Crystal; System; Method; Net spin on all the C atoms [electrons]; Net spin on all the O atoms [electrons]; Net spin on all the Si atoms [electrons]
4H-SiC; vacancy–O defect pair (V_Si–O_i), 4H phase, S = 1/2 center at the Si h site, net charge -1 e, local symmetry close to Cs; DD-PBE0 on HSE06 geometries; 0.88; 0.05; 0.07